Computed values

| Crystal | Space group | Case | Theory | Remark | Result |
|---|---|---|---|---|---|
| Al | Fm3̄m | under uniaxial strain perpendicular to (100), in-plane lattice parameters fixed | RPBE | not checked against measurements; in r2SCAN an instability sets in before the peak | ideal strength with lateral strains fixed at zero (first peak in true stress) 11.8 GPa; engineering strain corresponding to the ideal tensile strength 33 % |
| anatase (TiO₂) | - | Ge atom occupying a Ti lattice site, charge 0, atom: Ti with 6 O at 1.91 to 2.03 Å, 3.0 Å from the defect | DFT-r2SCAN | - | net Bader charge on Ti in the ground state 2.34 e; change in Ti Bader charge relative to the perfect crystal 0.00 e |
| Bi₃Rh | Pnma | geometry optimized at the r²SCAN level, axis convention b < a < c | LAK | without dispersion, so weakly bound layers or chains may lie too far apart | product of bulk resistivity and electron mean free path for current along a, with constant mean free path 33.5 ×10⁻¹⁶ Ω m²; (ρ₀λ)_b, constant mean free path 15.5 ×10⁻¹⁶ Ω m²; ρ₀λ product along c (constant mean free path approximation) 28.9 ×10⁻¹⁶ Ω m²; ρλ product (constant mean free path, from the direction-averaged conductivity) 23.2 ×10⁻¹⁶ Ω m² |
| gaseous AsCl2(OEt) | - | name: dichloro(ethoxy)arsine | binary-encounter-Bethe (BEB) theory on Hartree-Fock orbitals with an ωB97M-V threshold | not checked against measurements | total electron-impact ionization cross section Q_ion(100 eV) 15.3 Å²; total electron-impact ionization cross section Q_ion(200 eV) 12.1 Å²; total electron-impact ionization cross section Q_ion(500 eV) 7.07 Å²; total electron-impact ionization cross section Q_ion(1000 eV) 4.28 Å² |
| gaseous Mo(allyl)⁻ | - | quintet, anion of: (allyl)molybdenum | ωB97X-D3(BJ) | a ground state's spin is unsure | vibrational zero-point energy 1.832 eV |
| gas-phase dissociation SiCl2(NHMe2) → SiCl2 + HNMe2 | - | - | PBE0-D3(BJ)//ωB97X-D3(BJ) | not checked against measurements | ΔE_diss(0 K) 1.25 eV |
| neutral S atom interacting with a neutral Fe atom in vacuum | - | state: lowest found, energy reference: free atoms | scalar-relativistic LDA | not checked against measurements | interatomic potential energy U(r) at r = 0.2 Å 7939.4 eV; interatomic potential energy U(r) at r = 0.25 Å 5023.7 eV; interatomic potential energy U(r) at r = 0.3 Å 3280.9 eV; interatomic potential energy U(r) at r = 0.35 Å 2225.5 eV; interatomic potential energy U(r) at r = 0.4 Å 1551.5 eV; interatomic potential energy U(r) at r = 0.45 Å 1108.9 eV |
| the gas-phase dissociative ionization e⁻ + SiH2I2 → SiHI2⁺ + H + 2 e⁻ | - | - | CCSD(T)//ωB97X-D3(BJ) | not checked against measurements | thermodynamic threshold energy at 0 K 11.03 eV |
| gaseous Ru(C2H5)Cl(CO)2 | - | - | ωB97X-D3(BJ) | - | dipole moment 3.84 D |
| zinc-blende BN | - | As interstitial defect, charge state +3, free-carrier scattering neglected, defect concentration 1 × 10²⁰ cm⁻³ | PBEsol (partly with r²SCAN force constants) + T-matrix and Boltzmann transport | the same calculation in r2SCAN missed its lab check on dopants that give free carriers; the defect's scattering is probably a little low | decrease in the lattice contribution to the thermal conductivity at 300 K 74 %; added lattice thermal resistivity Δ(1/κ_L) at 300 K 3.2 m K/kW |
| bare Ru(0001) | - | one impact of a neutral 5 eV F atom, incident along the normal, aimed at a point 0.1 Å from the highest Ru atom, on a line that passes 0.10 Å from Ru at the top and 1.48 Å from Ru 2.0 Å below the top, slab at 0 K, at the moment of the greatest force on the projectile | DFT-r2SCAN | not checked against measurements; one trajectory, not a mean | P.E. w.r.t. the resting slab and a non-interacting projectile 3.74 eV |
| AlRu | Pm3̄m | equitriaxial tensile stress state | DFT-r2SCAN | run without spin, though a magnetic state lies lower at the highest stress | stored elastic energy at 0.8% mean normal strain 5.0 meV/atom; stored elastic energy at 2% mean normal strain 30.6 meV/atom; stored elastic energy at 4% mean normal strain 115.2 meV/atom; stored elastic energy at 6% mean normal strain 243.2 meV/atom; stored elastic energy at 8% mean normal strain 406.0 meV/atom; stored elastic energy at 10% mean normal strain 596.1 meV/atom |
| InHfCu₂ | Fm3̄m | - | TASK | not checked against measurements | ρ₀λ product (constant mean free path approximation) 12.6 ×10⁻¹⁶ Ω m² |
| a-SiO₂ with a surface OH coverage of 4.1 per nm² | - | reaction [C4H9O3P]H* + HfI4 → [C4H9O3P]HfI3* + HI at a full inhibitor layer of butylphosphonic acid (bound by BuPO3H2 + OH* → PC4H10O3* + H2O; 3.4 per nm²), 1.45 nm² surface unit cell | rev-vdW-DF2//r²SCAN+rVV10 | not checked against measurements; a chelated product may be lower; one patch of a glass that a learned potential made; the slab has a lower form | reaction energy to the adsorbed products, relative to the separated reactants -1.28 eV; net reaction energy with reactants and products at infinite separation -0.81 eV |
| gas-phase dissociative electron attachment e⁻ + Al(iBu)Cl2 → AlCl2 + iBu⁻ | - | - | r²SCAN-D4//ωB97X-D3(BJ) | not checked against measurements | thermodynamic threshold energy at 0 K 3.20 eV |
| surface-bound Al(CH₃) on the Al-terminated (001) plane of theta-phase CuAl₂ | - | 1.46 nm² surface supercell | r²SCAN+rVV10//rev-vdW-DF2 | not checked against measurements; at best metastable in rev-vdW-DF2 | integral formation energy per adsorbate at 10.9 nm⁻², Al(s)/CH₄(g)/H₂(g) references 0.63 eV |